First-principles data

crystal & case & method & remark & electron affinity [eV] \\
\hline
Bi1 In1 Te3 & sheet & HSE06+D4 & doubtful & 4.47 \\
Re1 S4 V1 & sheet, biaxially strained in plane by +2% & AM05 & - & 4.70 \\
ordered W$_{0.5}$Mo$_{0.5}$Se$_{2}$ & sheet & DFT (r2SCAN) & - & 3.89 \\
Br1 I1 Nb1 O1 & sheet & DFT (PBE) & - & 4.39 \\
O1 Pb1 & sheet & hybrid DFT (HSE06) & - & 1.73 \\
ZrS2 & sheet, +4% uniaxial strain along a shortest lattice vector & DFT (PBE) & - & 5.21 \\
Ga1 Se1 & sheet & SCAN & - & 3.64 \\
ordered HfS$_{0.5}$Se$_{1.5}$ & sheet, biaxially strained in plane by +1.5% & SCAN & - & 5.00 \\
SnSb2Te4 & sheet, -0.8% biaxial strain in its plane & hybrid DFT (HSE06) & - & 4.16 \\
In2GaSb3Te9 & sheet & DFT-LDA & doubtful & 4.64 \\
Ge1 Rh1 Sn1 Te6 V1 & sheet, biaxially strained in plane by +1.2% & DFT (r2SCAN) & doubtful & 4.76 \\
ordered W$_{0.5}$Mo$_{0.5}$S$_{2}$ & sheet, biaxially strained in plane by +2% & DFT (r2SCAN) & - & 4.59 \\
As1 O8 P1 Sb2 & sheet & DFT (r2SCAN) & doubtful & 2.67 \\
ordered Zr$_{0.25}$Ti$_{0.75}$S$_{2}$ & sheet & hybrid DFT (HSE06) & - & 5.48 \\
ordered GaSe$_{0.5}$S$_{0.5}$ & sheet & MS2 & doubtful & 3.54 \\
InGaSSe & sheet, -0.5% biaxial strain in its plane & DFT-LDA & doubtful & 4.43 \\
Zn2PBr & sheet & PBEsol+D3 & doubtful & 3.82 \\
Pt1 S1 Se1 & sheet, biaxially strained in plane by -1.5% & DFT (r2SCAN) & - & 4.40 \\
Mo1 S2 & sheet, ΔL/L$_{0}$ = +1.6% along the in-plane direction orthogonal to a shortest lattice vector, other dimensions clamped & hybrid DFT (HSE06) & - & 4.34 \\
ReNbS2Te2 & sheet, +3.6% biaxial strain in its plane & hybrid DFT (HSE06) & doubtful & 3.87 \\
Bi1 Ge1 Sb1 Te4 & sheet & hybrid DFT (HSE06) & doubtful & 4.27 \\
ordered MoS$_{0.5}$Se$_{1.5}$ & sheet & DFT-LDA & doubtful & 4.35 \\
GeBi2Te4 & sheet & hybrid DFT (HSE06) & doubtful & 4.95 \\
Ga2Te2ClI & sheet, +0.75% biaxial strain in its plane & HSE03 & doubtful & 4.17 \\
Pt2 S3 Se3 Sn1 & sheet & HSEsol & doubtful & 5.37 \\
Ge1 Sb2 Se4 & sheet & rev-vdW-DF2 & doubtful & 4.98 \\
ordered PtS$_{0.5}$Se$_{1.5}$ & sheet, biaxially strained in plane by +2% & DFT (PBE) & doubtful & 4.32 \\
SnSSe & sheet, +2.4% biaxial strain in its plane & HSE06@PBE & doubtful & 4.92 \\
Bi2 S1 Te2 & sheet, uniaxial Δa/a$_{0}$ = +3.6%, with a the shortest lattice vector & hybrid DFT (HSE06) & - & 4.71 \\
S1 Sn1 & sheet, lattice parameters set to SnSe values & DFT (r2SCAN) & doubtful: it relaxed to a cell whose proportions differ from the given one's by over 8% & 3.14 \\
In2SeS & sheet & DFT-LDA & - & 3.97 \\
Mo2S3Se & sheet, +2.4% biaxial strain in its plane & DFT-LDA & doubtful & 5.07 \\